First-principles data

BaPt2S3(100) surface (space group P4_12_12, no. 92), top layer Pt, then S by r2SCAN -> mean tensile surface stress (τ11 + τ22)/2 -0.1 N/m